Computed values

Compound, Symmetry, Case, Method, Remark, Result
an extra Re atom in amorphous Ni55W45, -, "relaxed from the largest voids, mean over sites", RPBE on r²SCAN geometries, not checked against measurements; a learned potential made the glass, solution energy relative to bulk Re 0.28 eV
RhAl, Pm-3m, Ir incorporated on the Rh sublattice, optB86b-vdW on r²SCAN geometries, not checked against measurements, solution energy of Ir relative to bulk Ir and bulk Rh 0.27 eV
Al, Fm-3m, substitutional Ru dopant, optB86b-vdW on r²SCAN geometries, not checked against measurements, solution energy of Ru relative to bulk Ru -1.47 eV
MoN, Pnma, "B bound to the N vacancy, B–Mo coordination number 6, E_f(V_N) included, reference states: rhombohedral α-B and elemental N", r²SCAN+rVV10 on rescaled r²SCAN geometries, "not checked against measurements; the defect's cell may have distorted, which slightly raises its energy", energy of solution ΔE_sol (ZPE not included) 1.35 eV
TaN, P-6m2, "Ar bound to the N vacancy, Ar coordinated by 6 Ta and 8 N, vacancy formation energy included, Ar referenced to Ar gas and removed N to elemental N", r²SCAN+rVV10 on rescaled r²SCAN geometries, not checked against measurements, energy of solution ΔE_sol (ZPE not included) 14.43 eV; ZPE-corrected solution energy (ZPE from r2SCAN) 14.50 eV
IrSi, Pnma, "I interstitial defect, most stable configuration, I chemical potential from HI (reactant) and H2 (product)", PBEsol on rescaled r²SCAN geometries, "not checked against measurements; the lowest interstitial has a host atom off its site, which may take a high barrier to reach; the small cell strains the interstitial, raising its energy", energy of solution ΔE_sol (ZPE not included) 5.76 eV; ZPE-corrected solution energy (ZPE from r2SCAN) 5.79 eV
Pd2Si, P-62m, "Ir incorporated on the Si sublattice, lowest-energy inequivalent site, rich limits bounded by the elemental phases or spontaneous vacancy formation, competing compounds not considered", r2SCAN meta-GGA, not checked against measurements, "solution energy of Ir under Pd-rich conditions, relative to bulk Ir 0.86 eV; solution energy of Ir under Si-rich conditions, relative to bulk Ir 2.94 eV"
an extra Co atom in amorphous SrTiO3, -, "charge +1, Fermi level at mid-gap, mean over cells' lowest sites", HSE06 on r²SCAN geometries, not checked against measurements; a learned potential made the glass, solution energy relative to an isolated Co atom -3.29 eV
Ni2Al3, P-3m1, "Y on Al's site, the lowest of the inequivalent sites", optB86b-vdW on r²SCAN geometries, not checked against measurements, solution energy of Y relative to bulk Y and bulk Al 1.58 eV
Ta2C, P-3m1, Au incorporated on the Ta sublattice, r2SCAN meta-GGA, not checked against measurements, solution energy of Au relative to bulk Au and bulk Ta 3.61 eV
amorphous HfAl2O5 network, -, "one Ar atom, site of lowest insertion energy in one supercell, nearest atom of the unperturbed glass 2.27 Å from its center, tightest contact Ar–O 2.67 Å", rev-vdW-DF2 on r²SCAN+rVV10 geometries, not checked against measurements; a learned potential made the glass, energy of solution from the gas phase (negative if energetically favourable) 1.24 eV
Ru2Al3, I4/mmm, Zr on Ru's site, optB86b-vdW on r²SCAN geometries, not checked against measurements, solution energy of Zr relative to bulk Zr and bulk Ru 1.43 eV
Mo3Si, Pm-3n, Au on Si's site, r2SCAN meta-GGA, not checked against measurements, solution energy of Au relative to bulk Au and bulk Si 1.99 eV
Mo3Al, Pm-3n, Sb on Mo's site, optB86b-vdW on r²SCAN geometries, not checked against measurements, solution energy of Sb relative to bulk Sb and bulk Mo 2.52 eV
PtAl2, Fm-3m, "In on Al's site, rich limits set by the pure elements or spontaneous vacancies, ignoring other compounds", RPBE on r²SCAN geometries, not checked against measurements, "solution energy of In under Pt-rich conditions, relative to bulk In -0.32 eV; solution energy of In under Al-rich conditions, relative to bulk In 0.99 eV"
Ta5N6, P63/mcm, Zn on N's site, r2SCAN meta-GGA, not checked against measurements; the ideal crystal is unstable in this method, dissolution energy of Zn with bulk Zn and N2 as reference states 3.86 eV
HfC, Fm-3m, "Au incorporated on the Hf sublattice, Δμi ≤ 0 and vacancy E_f ≥ 0 as the only bounds on the rich limits, no limits from other compounds", PBEsol on r²SCAN geometries, not checked against measurements, "solution energy of Au under Hf-rich conditions, relative to bulk Au 6.33 eV; solution energy of Au under C-rich conditions, relative to bulk Au 5.11 eV"
TiSi2, Fddd, "P interstitial defect, most stable configuration, P chemical potential from PH3 (reactant) and H2 (product)", PBEsol on rescaled r²SCAN geometries, "not checked against measurements; the lowest interstitial has a host atom off its site, which may take a high barrier to reach; in the undisturbed crystal it would dissolve less, bind to vacancies more strongly and perhaps move faster", energy of solution ΔE_sol (ZPE not included) 1.97 eV; ZPE-corrected solution energy (ZPE from r2SCAN) 1.79 eV
VN, P-6m2, "F interstitial defect, most favorable position, F surrounded by 3 V and 6 N atoms, with respect to F in gaseous F2", r²SCAN+rVV10 on rescaled r²SCAN geometries, not checked against measurements, energy of solution ΔE_sol (ZPE not included) 1.87 eV; ZPE-corrected solution energy (ZPE from r2SCAN) 1.97 eV
Rh interstitial in a-TeO2, -, "q = -1 e, Fermi level in mid-gap, arithmetic mean over the global-minimum sites of the cells", r²SCAN+rVV10 on r²SCAN geometries, not checked against measurements; a learned potential made the glass, solution energy relative to bulk Rh 0.91 eV; solution energy relative to an isolated Rh atom -4.87 eV
RhSi, Pnma, Ru incorporated on the Si sublattice, optB86b-vdW on r²SCAN geometries, not checked against measurements, solution energy of Ru relative to bulk Ru and bulk Si 3.84 eV
amorphous CaMgSi2O6, -, "one triplet O2 molecule, at one cell's lowest site, centred 2.75 Å from the nearest atom of the undisturbed glass, closest contact O to Mg 2.72 Å", PBE0-D3(BJ) on r²SCAN+rVV10 geometries, not checked against measurements; a learned potential made the glass; the search can miss sites where the gas takes an electron or reacts, energy of solution from the gas phase (negative if energetically favourable) -0.16 eV
Au, Fm-3m, substitutional K dopant, PBEsol on r²SCAN geometries, not checked against measurements, solution energy of K relative to bulk K 0.89 eV
Ti3SiC2, P63/mmc, "Rh incorporated on the Ti sublattice, most favorable crystallographically distinct site", r2SCAN meta-GGA, not checked against measurements, solution energy of Rh relative to bulk Rh and bulk Ti 2.15 eV
Au interstitial in a-Mo2C, -, "initially placed in the largest voids and relaxed, averaged over sites", r2SCAN meta-GGA, not checked against measurements; a learned potential made the glass, solution energy relative to bulk Au 2.35 eV
WN, Pm-3m, Ir incorporated on the W sublattice, RPBE on r²SCAN geometries, not checked against measurements, solution energy of Ir relative to bulk Ir and bulk W 2.13 eV
Ag interstitial in a-La2Si2O7, -, "q = +2 e, Fermi level in mid-gap, arithmetic mean over the global-minimum sites of the cells", DD-PBE0 on r²SCAN geometries, not checked against measurements; a learned potential made the glass; the glass settled further in some cells, solution energy relative to an isolated Ag atom 0.57 eV
B interstitial in a-Ta39Al14N47, -, "initially placed in the largest voids and relaxed, averaged over sites", PBEsol on r²SCAN geometries, not checked against measurements; a learned potential made the glass, solution energy relative to bulk B 0.78 eV
an extra Mo atom in borophosphosilicate glass with three B and two P to 14 Si, -, "charge +1, Fermi level at mid-gap, mean over cells' lowest sites", HSE06 on r²SCAN geometries, not checked against measurements; the glass is a bond-switching model, solution energy relative to an isolated Mo atom -2.14 eV
HfB2, P6/mmm, Li interstitial defect, r2SCAN meta-GGA, not checked against measurements; may not be converged with the cell's size, solution energy of Li relative to bulk Li 6.67 eV
"SiN:H (Si-rich, amorphous, H content 13 at.%, model Si52N56H16)", -, "one triplet O2 molecule, site of lowest insertion energy in one supercell, nearest atom of the unperturbed glass 2.46 Å from its center, tightest contact O–H 2.47 Å", r²SCAN+rVV10, not checked against measurements; the glass is a bond-switching model; the search can miss sites where the gas takes an electron or reacts, energy of solution from the gas phase (negative if energetically favourable) -0.19 eV; zero-point correction to the dissolution energy 0.03 eV
HfN, Fm-3m, K incorporated on the Hf sublattice, r2SCAN meta-GGA, not checked against measurements, solution energy of K relative to bulk K and bulk Hf 3.66 eV